Calculated properties

We ran r2SCAN+SOC on the IrRh3 (110) surface (Pmmm) (6.6-Å-thick slab) and found that its calculated band gap is 0.00 eV.
When a sheet of ZrSn2S2Se4 (C2/m) (2 layers) is calculated with HSE06+D3 (remark: doubtful: differences from other cells or methods may come from unequal k-meshes, smearings or other settings), the calculated band gap is 1.06 eV.